Calculated properties

When an O atom (bonded to C and Ti, and to Si of the surface) of intact adsorbed Ti(OMe)4 on amorphous SiO2 with 4.1 OH per nm² (coverage 0.69 per nm²) is calculated with PBEsol ΔSCF on r²SCAN+rVV10 geometries (remark: its lab check passed, but had no case like this; one small patch, and a learned potential made the glass; the surface is metastable, as it has a lower form), the O 1s BE (vs. E_vac of the adsorbate-free surface, one-point calibration to experiment) is 538.50 eV and the O 1s BE shift from the substrate signal is 0.33 eV.